DFT results

At the r2SCAN + SOC + Boltzmann transport with a constant mean free path level, Mn5Si3-type Y5Si3 (r2SCAN lattice parameters and atomic positions) (remark: the same calculation in r2SCAN missed its lab check) shows a Hall carrier concentration nH at 295 K (from the magnitude of the mean RH) of 0.366 ×10²² cm⁻³ and a Hall mobility μH at 295 K per nanometer of mean free path of 4.06 cm2/V·s.